Simulation summary

pair of neutral Cl and Zr atoms in vacuum, lowest electronic state found, head-on collision, by centre-of-mass energy
functional: scalar-relativistic ωB97M-V
remark: not checked against measurements
distance of closest approach (at 1 eV): 1.731 Å
distance of closest approach (at 3 eV): 1.672 Å
distance of closest approach (at 10 eV): 1.532 Å
distance of closest approach (at 30 eV): 1.327 Å
distance of closest approach (at 100 eV): 1.048 Å
distance of closest approach (at 300 eV): 0.795 Å

an isolated pair of neutral Na and Ge atoms, lowest electronic state found, head-on collision, by centre-of-mass energy
functional: scalar-relativistic ωB97M-V
remark: not checked against measurements
distance of closest approach (at 1 eV): 1.943 Å
distance of closest approach (at 3 eV): 1.762 Å
distance of closest approach (at 10 eV): 1.451 Å
distance of closest approach (at 30 eV): 1.148 Å
distance of closest approach (at 100 eV): 0.881 Å
distance of closest approach (at 300 eV): 0.665 Å

pair of neutral C and Te atoms in vacuum, lowest electronic state found, head-on collision, by centre-of-mass energy
functional: scalar-relativistic r2SCAN
remark: not checked against measurements
distance of closest approach (at 1000 eV): 0.4337 Å
distance of closest approach (at 3000 eV): 0.2746 Å

an isolated pair of neutral F and Bi atoms, lowest electronic state found, head-on collision, by centre-of-mass energy
functional: scalar-relativistic r2SCAN
remark: not checked against measurements
distance of closest approach (at 300 eV): 0.750 Å
distance of closest approach (at 1000 eV): 0.527 Å
distance of closest approach (at 3000 eV): 0.3574 Å

pair of neutral Ar and Rb atoms in vacuum, lowest electronic state found, head-on collision, by centre-of-mass energy
functional: scalar-relativistic MP2
remark: not checked against measurements
distance of closest approach (at 1 eV): 2.505 Å
distance of closest approach (at 3 eV): 2.187 Å
distance of closest approach (at 10 eV): 1.825 Å
distance of closest approach (at 30 eV): 1.473 Å
distance of closest approach (at 100 eV): 1.093 Å
distance of closest approach (at 300 eV): 0.805 Å

pair of neutral Sc and As atoms in vacuum, lowest electronic state found, head-on collision, by centre-of-mass energy
functional: scalar-relativistic ωB97M-V
remark: not checked against measurements
distance of closest approach (at 1 eV): 1.835 Å
distance of closest approach (at 3 eV): 1.738 Å
distance of closest approach (at 10 eV): 1.546 Å
distance of closest approach (at 30 eV): 1.304 Å
distance of closest approach (at 100 eV): 1.025 Å
distance of closest approach (at 300 eV): 0.770 Å

pair of neutral W and Os atoms in vacuum, lowest electronic state found, head-on collision, by centre-of-mass energy
functional: scalar-relativistic Hartree-Fock
remark: not checked against measurements; lacks spin-orbit coupling, which matters here
distance of closest approach (at 3 eV): 1.933 Å
distance of closest approach (at 10 eV): 1.675 Å
distance of closest approach (at 30 eV): 1.448 Å
distance of closest approach (at 100 eV): 1.206 Å

pair of neutral Ag and Sb atoms in vacuum, lowest electronic state found, head-on collision, by centre-of-mass energy
functional: scalar-relativistic LDA
remark: not checked against measurements
distance of closest approach (at 1 eV): 1.953 Å
distance of closest approach (at 3 eV): 1.866 Å
distance of closest approach (at 10 eV): 1.694 Å
distance of closest approach (at 30 eV): 1.482 Å
distance of closest approach (at 100 eV): 1.223 Å
distance of closest approach (at 300 eV): 0.974 Å

an isolated pair of neutral C and Si atoms, lowest electronic state found, head-on collision, by centre-of-mass energy
functional: scalar-relativistic r2SCAN
remark: not checked against measurements
distance of closest approach (at 1 eV): 1.286 Å
distance of closest approach (at 3 eV): 1.234 Å
distance of closest approach (at 10 eV): 1.114 Å
distance of closest approach (at 30 eV): 0.931 Å
distance of closest approach (at 100 eV): 0.668 Å
distance of closest approach (at 300 eV): 0.4645 Å

pair of neutral Mg and Pd atoms in vacuum, lowest electronic state found, head-on collision, by centre-of-mass energy
functional: scalar-relativistic MP2
remark: not checked against measurements
distance of closest approach (at 1 eV): 1.774 Å
distance of closest approach (at 3 eV): 1.661 Å
distance of closest approach (at 10 eV): 1.463 Å
distance of closest approach (at 30 eV): 1.242 Å
distance of closest approach (at 100 eV): 0.986 Å
distance of closest approach (at 300 eV): 0.740 Å

an isolated pair of neutral Kr and Pt atoms, lowest electronic state found, head-on collision, by centre-of-mass energy
functional: scalar-relativistic Hartree-Fock
remark: not checked against measurements
distance of closest approach (at 300 eV): 0.948 Å
distance of closest approach (at 1000 eV): 0.702 Å
distance of closest approach (at 3000 eV): 0.515 Å

pair of neutral N and Ir atoms in vacuum, lowest electronic state found, head-on collision, by centre-of-mass energy
functional: scalar-relativistic Hartree-Fock
remark: not checked against measurements; lacks spin-orbit coupling, which matters here
distance of closest approach (at 3 eV): 1.366 Å
distance of closest approach (at 10 eV): 1.220 Å
distance of closest approach (at 30 eV): 1.057 Å
distance of closest approach (at 100 eV): 0.855 Å

pair of neutral Ca and Rb atoms in vacuum, lowest electronic state found, head-on collision, by centre-of-mass energy
functional: scalar-relativistic ωB97M-V
remark: not checked against measurements
distance of closest approach (at 1 eV): 2.980 Å
distance of closest approach (at 3 eV): 2.338 Å
distance of closest approach (at 10 eV): 1.831 Å
distance of closest approach (at 30 eV): 1.461 Å
distance of closest approach (at 100 eV): 1.099 Å
distance of closest approach (at 300 eV): 0.816 Å

pair of neutral Cr and Cu atoms in vacuum, lowest electronic state found, head-on collision, by centre-of-mass energy
functional: scalar-relativistic MP2
remark: not checked against measurements; less sure, as one determinant describes the pair poorly
distance of closest approach (at 3 eV): 1.677 Å
distance of closest approach (at 10 eV): 1.436 Å
distance of closest approach (at 30 eV): 1.193 Å
distance of closest approach (at 100 eV): 0.940 Å

pair of neutral Ga and Au atoms in vacuum, lowest electronic state found, head-on collision, by centre-of-mass energy
functional: scalar-relativistic r2SCAN
remark: not checked against measurements
distance of closest approach (at 1 eV): 1.802 Å
distance of closest approach (at 3 eV): 1.732 Å
distance of closest approach (at 10 eV): 1.587 Å
distance of closest approach (at 30 eV): 1.393 Å
distance of closest approach (at 100 eV): 1.145 Å
distance of closest approach (at 300 eV): 0.907 Å

pair of neutral H and Al atoms in vacuum, lowest electronic state found, head-on collision, by centre-of-mass energy
functional: scalar-relativistic CCSD(T)
remark: not checked against measurements
distance of closest approach (at 1 eV): 1.071 Å
distance of closest approach (at 3 eV): 0.995 Å
distance of closest approach (at 10 eV): 0.835 Å
distance of closest approach (at 30 eV): 0.620 Å
distance of closest approach (at 100 eV): 0.3639 Å
distance of closest approach (at 300 eV): 0.212 Å

pair of neutral Te and Lu atoms in vacuum, lowest electronic state found, head-on collision, by centre-of-mass energy
functional: scalar-relativistic MP2
remark: not checked against measurements
distance of closest approach (at 1000 eV): 0.737 Å

pair of neutral Ca and Rh atoms in vacuum, lowest electronic state found, head-on collision, by centre-of-mass energy
functional: scalar-relativistic ωB97M-V
remark: not checked against measurements
distance of closest approach (at 1 eV): 1.691 Å
distance of closest approach (at 3 eV): 1.605 Å
distance of closest approach (at 10 eV): 1.449 Å
distance of closest approach (at 30 eV): 1.260 Å
distance of closest approach (at 100 eV): 1.018 Å
distance of closest approach (at 300 eV): 0.803 Å

pair of neutral Zr and Bi atoms in vacuum, lowest electronic state found, head-on collision, by centre-of-mass energy
functional: scalar-relativistic LDA
remark: not checked against measurements
distance of closest approach (at 300 eV): 0.996 Å
distance of closest approach (at 1000 eV): 0.743 Å
distance of closest approach (at 3000 eV): 0.540 Å

an isolated pair of neutral Ge and Xe atoms, lowest electronic state found, head-on collision, by centre-of-mass energy
functional: scalar-relativistic PBE0
remark: not checked against measurements
distance of closest approach (at 1 eV): 2.351 Å
distance of closest approach (at 3 eV): 2.109 Å
distance of closest approach (at 10 eV): 1.802 Å
distance of closest approach (at 30 eV): 1.503 Å
distance of closest approach (at 100 eV): 1.174 Å
distance of closest approach (at 300 eV): 0.911 Å

an isolated pair of neutral Y and Ag atoms, lowest electronic state found, head-on collision, by centre-of-mass energy
functional: scalar-relativistic LDA
remark: not checked against measurements
distance of closest approach (at 1000 eV): 0.680 Å
distance of closest approach (at 3000 eV): 0.4803 Å

pair of neutral Ar and Zr atoms in vacuum, lowest electronic state found, head-on collision, by centre-of-mass energy
functional: scalar-relativistic LDA
remark: not checked against measurements
distance of closest approach (at 1 eV): 2.134 Å
distance of closest approach (at 3 eV): 1.921 Å
distance of closest approach (at 10 eV): 1.649 Å
distance of closest approach (at 30 eV): 1.369 Å
distance of closest approach (at 100 eV): 1.062 Å
distance of closest approach (at 300 eV): 0.805 Å

an isolated pair of neutral Cl and Cr atoms, lowest electronic state found, head-on collision, by centre-of-mass energy
functional: scalar-relativistic r2SCAN
remark: not checked against measurements
distance of closest approach (at 1 eV): 1.623 Å
distance of closest approach (at 3 eV): 1.556 Å
distance of closest approach (at 10 eV): 1.405 Å
distance of closest approach (at 30 eV): 1.188 Å
distance of closest approach (at 100 eV): 0.913 Å
distance of closest approach (at 300 eV): 0.699 Å

an isolated pair of neutral C and Mn atoms, lowest electronic state found, head-on collision, by centre-of-mass energy
functional: scalar-relativistic CCSD(T)
remark: not checked against measurements
distance of closest approach (at 1 eV): 1.251 Å
distance of closest approach (at 3 eV): 1.188 Å
distance of closest approach (at 10 eV): 1.059 Å
distance of closest approach (at 30 eV): 0.895 Å
distance of closest approach (at 100 eV): 0.700 Å
distance of closest approach (at 300 eV): 0.521 Å

an isolated pair of neutral Mg and Ti atoms, lowest electronic state found, head-on collision, by centre-of-mass energy
functional: scalar-relativistic r2SCAN
remark: not checked against measurements
distance of closest approach (at 300 eV): 0.628 Å
distance of closest approach (at 1000 eV): 0.4194 Å
distance of closest approach (at 3000 eV): 0.2638 Å

isolated neutral Hg–Hg diatomic system, lowest electronic state found, head-on collision, by centre-of-mass energy
functional: scalar-relativistic Hartree-Fock
remark: not checked against measurements
distance of closest approach (at 1 eV): 2.607 Å
distance of closest approach (at 3 eV): 2.255 Å
distance of closest approach (at 10 eV): 1.923 Å
distance of closest approach (at 30 eV): 1.640 Å
distance of closest approach (at 100 eV): 1.336 Å
distance of closest approach (at 300 eV): 1.067 Å

pair of neutral Ni and Cu atoms in vacuum, lowest electronic state found, head-on collision, by centre-of-mass energy
functional: scalar-relativistic CCSD(T)
remark: not checked against measurements; less sure, as one determinant describes the pair poorly
distance of closest approach (at 30 eV): 1.204 Å

pair of neutral Mn and Tl atoms in vacuum, lowest electronic state found, head-on collision, by centre-of-mass energy
functional: scalar-relativistic ωB97M-V
remark: not checked against measurements
distance of closest approach (at 300 eV): 0.888 Å
distance of closest approach (at 1000 eV): 0.656 Å
distance of closest approach (at 3000 eV): 0.475 Å

pair of neutral Y and Re atoms in vacuum, lowest electronic state found, head-on collision, by centre-of-mass energy
functional: scalar-relativistic LDA
remark: not checked against measurements; lacks spin-orbit coupling, which matters here
distance of closest approach (at 1 eV): 1.724 Å
distance of closest approach (at 3 eV): 1.669 Å
distance of closest approach (at 10 eV): 1.548 Å
distance of closest approach (at 30 eV): 1.382 Å
distance of closest approach (at 100 eV): 1.155 Å

an isolated pair of neutral P and S atoms, lowest electronic state found, head-on collision, by centre-of-mass energy
functional: scalar-relativistic PBE0
remark: not checked against measurements
distance of closest approach (at 1000 eV): 0.4231 Å
distance of closest approach (at 3000 eV): 0.2572 Å

pair of neutral In and Sb atoms in vacuum, lowest electronic state found, head-on collision, by centre-of-mass energy
functional: scalar-relativistic ωB97M-V
remark: not checked against measurements
distance of closest approach (at 1 eV): 2.136 Å
distance of closest approach (at 3 eV): 1.997 Å
distance of closest approach (at 10 eV): 1.765 Å
distance of closest approach (at 30 eV): 1.515 Å
distance of closest approach (at 100 eV): 1.236 Å
distance of closest approach (at 300 eV): 0.992 Å

an isolated pair of neutral He and Ba atoms, lowest electronic state found, head-on collision, by centre-of-mass energy
functional: scalar-relativistic r2SCAN
remark: not checked against measurements
distance of closest approach (at 1000 eV): 0.2951 Å
distance of closest approach (at 3000 eV): 0.1714 Å